Simulation summary

Formula; Space group; Case; Theory; Remark; Result
interstitial hydrogen in amorphous indium silicon oxide (In:Si = 5:1); -; mean value over samples; DFT (r2SCAN); "a learned potential made the glass; not checked against measurements; the RPA puts such levels lower in energy; some of its traps are shallow in r2SCAN, and may ionise in a larger cell"; transition level below conduction band (+1/-1, between each charge's most stable site) -0.72 eV
amorphous indium gallium oxide with an atomic In:Ga ratio of 1:2; -; "O atom (of a hydroxyl; neighbours Ga at 1.97 Å (which has 4 O), In at 2.21 Å (6 O), In at 2.42 Å (6 O); H at 0.995 Å; 1.0 Å from the defect) at interstitial H (charge +1; as a hydroxyl; nearest metals Ga at 2.3 Å, In at 2.6 Å, In at 2.6 Å, Ga at 2.7 Å and Ga at 2.7 Å)"; r²SCAN ΔSCF; "a learned potential made the glass; without the cell's charged background, about 0.2 eV higher per unit of positive charge"; core-level O 1s binding-energy shift (relative to its element's mean in the defect-free film) 1.26 eV
gas-phase adduct of Nb(NH2)2F3 with NH3 preceding protonolysis to Nb(NH2)3F2 and HF; -; 2S+1 = 1; PW6B95-D3(BJ)//ωB97X-D3(BJ); not checked against measurements; enthalpy at 298 K relative to the separated reactants -76.4 kJ/mol
reaction Ru(Me-amd)2(CO)2(g) → Ru(s) + 2 CH3CHNCH3(g) + CH2NH(g) + HCN(g) + 2 CO(g); -; Me-amd: N,N'-dimethylacetamidinate; rev-vdW-DF2; this method missed its lab check, putting depositions too far uphill; "electronic reaction energy 4.89 eV; reaction free energy with each gas at 1 bar (200 °C) 0.81 eV; reaction free energy with each gas at 1 bar (300 °C) 0.05 eV; reaction free energy with each gas at 1 bar (400 °C) -0.70 eV"
gaseous TaCl5(C2H4); -; name: pentachloro(ethylene)tantalum; binary-encounter-Bethe (BEB) theory on G0W0 levels//ωB97X-D3(BJ); not checked against measurements; "electron-impact ionization rate coefficient (Maxwellian electrons, kT = 2 eV) 5e-16 m³/s; electron-impact ionization rate coefficient (Maxwellian electrons, kT = 3 eV) 4.9e-15 m³/s; electron-impact ionization rate coefficient (Maxwellian electrons, kT = 5 eV) 3.6e-14 m³/s; electron-impact ionization rate coefficient (Maxwellian electrons, kT = 10 eV) 1.9e-13 m³/s"
H2* → 2 H* on the (110) facet of IrAl, Al/Ir-terminated and precovered with 2.9 N(CH3)2 per nm²; -; periodic surface cell of 1.02 square nanometres; r²SCAN+rVV10//rev-vdW-DF2; not checked against measurements; reaction energy (each species adsorbed separately) -1.68 eV
perovskite BaTiO3 with 6 Sr for Ba and 6 Zr for Ti in 8 formula units; -; one quasi-random cell, stress-free, space group Cc, pseudocubic axes a ≤ b ≤ c; DFT (LDA); not checked against measurements; "lattice constant a 4.027 Å; lattice constant b 4.027 Å; lattice constant c 4.042 Å; volume per formula unit 65.57 Å³"
gaseous InMe3(NH3); -; name: amminetrimethylindium; binary-encounter-Bethe (BEB) theory on G0W0 levels//ωB97X-D3(BJ); not checked against measurements; electron energy at the peak of the ionization cross section 72 eV
bare Si0.5Ge0.5(100), with buckled dimers (p(2×2)); -; "C atom (in CH3; bonded to 3 H, and to Si of the surface) of reacted AlMe2Cl (split into CH3AlCl (on Ge and Si) and CH3 (on Si)), coverage 0.82 per nm²"; HSE06 ΔSCF on r²SCAN+rVV10 geometries; "its lab check passed, but had no case like this; one random arrangement of the alloy; other products may be lower"; core-level C 1s binding energy (from the vacuum level of the adsorbate-free surface, calibrated to one measured line) 288.82 eV
clean Si(100)-p(2×2) buckled-dimer surface after addition of 6.8 HCl per nm²; -; recoil ejection of H from the surface, T = 0 K, cell area A = 1.18 nm², E_recoil = 3.861 eV, outward and ⊥ surface, H bound to 1 surface Si, height −1.87 Å relative to the topmost atom, single trajectory; r²SCAN molecular dynamics; -; "force pulling the H back (at 2.1 fs) 3.25 eV/Å; force pulling the H back (at 4.93 fs) 2.76 eV/Å; force pulling the H back (at 9.61 fs) 0.83 eV/Å; force pulling the H back (at 18.1 fs) 0.11 eV/Å; force pulling the H back (at 29.1 fs) -0.02 eV/Å; force pulling the H back (at 40.05 fs) 0.00 eV/Å"
bare (110) surface of NiAl; -; ordered monolayer of the carboxylic acid C12H24O3 (R-COOH → RCOO* + ½ H2, R = 11-hydroxyundecyl), grafting density 4.33 molecules/nm², 1 per simulation cell; rev-vdW-DF2; "this kind of calculation missed its lab check; such tilts were far too large"; tilt of the tails from the surface normal 40 degrees
amorphous phase of In-Ga-Zn-O with 4:1:1 cation stoichiometry; -; "O atom (bonded to 2 In, 1 Ga and 1 Zn; 2.81 Å from the defect) at interstitial H (charge -1; as H on metal; nearest metals Zn at 1.6 Å, In at 2.4 Å, Ga at 2.9 Å, In at 3.0 Å and In at 3.0 Å)"; HSE06 on r²SCAN geometries; "such values missed their lab check; a learned potential made the glass; usually not the lowest form at this charge; the sign means little, as η is near 1"; quadrupole coupling C_Q of ¹⁷O 2.88 MHz
gas-phase Cl2 activation by RhCl3 through oxidative addition to yield RhCl5; -; -; PBE0-D3(BJ)//ωB97X-D3(BJ); "the same calculation in ωB97M-V missed its lab check on transition metals' reaction enthalpies; a ground state's spin is unsure; the path may end in a higher isomer of the product"; reaction enthalpy at 298 K -46.9 kJ/mol
HfO2 (hafnium oxide); Pca21; Ta-N pair (Ta_{Hf}–N_{O}), charge +1, spin 1/2, on the O site with 3 Hf at a mean 2.10 Å, about C1 symmetry, nucleus: O with 1 Ta at 2.07 Å and 2 Hf at 2.08 to 2.18 Å, 2.63 Å from the atom with the most spin; r²SCAN on HSE06 geometries; the electron may be partly the host's own; "quadrupole coupling eQVzz/h of ¹⁷O 1.80 MHz; net spin on the atom (in its Voronoi cell) 0.039 electrons"
normal Si-Si bond near the interface between SiO2 and Si0.5Ge0.5(001) strained to the Si lattice constant; -; 1.6 Å into the Si0.5Ge0.5 from interface 1, total charge 0, reaction: Si-Si + HCl → Si-Cl + H-Si; RPBE; "one path at one site in one model; more than one step, with one saddle converged; not checked against measurements"; "forward barrier 1.32 eV; reverse barrier 0.66 eV"
clean AlAs(001)-c(4×4)β; -; reaction Ga(CH3)3(g) → Ga(CH3)2* + CH3* (dissociative adsorption) at the two atoms of one dimer (bare As and bare As), the dimer is the middle one of its block, 1.28 nm² cell; r²SCAN+rVV10; -; "Ga-As distance at the transition state (a bond that the reaction forms) 4.12 Å; C-As distance at the transition state (a bond that the reaction forms) 2.27 Å; Ga-C distance at the transition state (a bond that the reaction breaks) 2.40 Å; lower bound on the transition state's imaginary frequency 220 cm-1"
Sn_Ni in a-Ni55W45; -; averaged over sites; RPBE on r²SCAN geometries; "the same calculation in r2SCAN missed its lab check; a learned potential made the glass; some hops end in hardly any well; only 1 site gave a value; sites were chosen for an easy hop of the host's atom"; activation energy of the vacancy hop relative to Ni's own (barrier difference less binding) -0.17 eV
amorphous phase of In-Ga-Zn-O with 1:2:1 cation stoichiometry; -; "O atom (neighbours Ga at 1.87 Å (which has 5 O), Ga at 1.88 Å (3 O), In at 2.08 Å (5 O); 2.57 Å from the defect) at an O vacancy (charge 0; the missing O was bonded to 1 In and 2 Ga; nearest metals Ga at 1.6 Å, Ga at 1.6 Å, In at 2.9 Å, Ga at 3.1 Å and Zn at 3.1 Å), 1 eV broadening, energies calibrated against the measured ZnO peak"; r²SCAN with half a core hole; "not checked against measurements; a learned potential made the glass"; "peak cross-section of the O K-edge absorption (1st of 2 peaks) 0.90 Mb; peak cross-section of the O K-edge absorption (2nd of 2 peaks) 1.32 Mb"
the reaction Ni(CH2CHCH2)2(g) + 6 O2(g) → Ni(s) + 6 CO2(g) + 5 H2(g); -; -; RPBE//rev-vdW-DF2; this method missed its lab check, putting depositions too far uphill; "electronic reaction energy -23.97 eV; reaction free energy with each gas at 1 bar (200 °C) -26.60 eV; reaction free energy with each gas at 1 bar (300 °C) -27.01 eV; reaction free energy with each gas at 1 bar (400 °C) -27.43 eV"
reaction CHCHC* → CHC* + CH* on Ni-terminated δ-Ni2Si(100) (axes b < a < c) precovered with 15.3 Si per nm²; -; periodic surface cell of 1.05 square nanometres; RPBE//rev-vdW-DF2; the surface itself rearranges; "activation barrier from the adsorbed reactant 2.07 eV; reverse activation barrier from the separately adsorbed products 2.16 eV; energy of the transition state less that on the clean surface, both relative to the gas -0.03 eV"
hydroxyl-covered wurtzite-type ZnO(0001) bearing 5.6 bridge-bonded OH groups per square nanometer; -; "surface Zn atom (bonded to H and 3 O; 1.4 Å below the adsorbate-free surface's top heavy atom) beside reacted B2H6 (rearranged), adsorbed at a surface density of 0.92 × 10¹⁴ per cm²"; PBEsol ΔSCF on r²SCAN+rVV10 geometries; "its lab check passed, but had no case like this; the slab has an unscreened polarization field; the slab's own field lowers the top's lines by roughly 0.2 eV against the substrate's; its calibration, in a metal, may not carry over; other products may be lower"; core-level Zn 2p3/2 binding energy (from the vacuum level of the adsorbate-free surface, calibrated to one measured line) 1024.46 eV
AlN (aluminum nitride); -; Si-Ga pair (Si_{Al}–Ga_{Al}), charge +1, atom: N with 1 Si at 1.77 Å, 2 Al at 1.93 to 1.94 Å and 1 Ga at 2.00 Å, 1.8 Å from the defect; PBEsol ΔSCF on r²SCAN geometries; such values missed their lab check; core-level N 1s binding-energy shift (relative to the perfect crystal) 1.20 eV
hydroxyl-covered monoclinic ZrO2(-111) with a bridging OH density of 4.5 × 10¹⁴ cm⁻²; -; Cl atom (bonded to Al, and to Zr of the surface) of intact adsorbed AlCl3, adsorbed at a surface density of 0.75 × 10¹⁴ per cm²; r²SCAN ΔSCF on r²SCAN+rVV10 geometries; "not checked against measurements; a bond of the surface opens"; "core-level Cl 2p3/2 binding-energy shift (relative to Cl bonded to Al in gaseous AlCl3) -2.91 eV; initial-state part of the Cl 2p3/2 shift (relative to Cl bonded to Al in gaseous AlCl3) -1.32 eV; final-state (screening) part of the Cl 2p3/2 shift (relative to Cl bonded to Al in gaseous AlCl3) -1.59 eV"
the gas-phase dissociative electron attachment e⁻ + TiCl3(dmp) → TiCl3⁻ + dmp; -; dmp: 3-dimethylaminopropyl; PBE0-D3(BJ)//ωB97X-D3(BJ); not checked against measurements; thermochemical threshold energy at 0 K 0.63 eV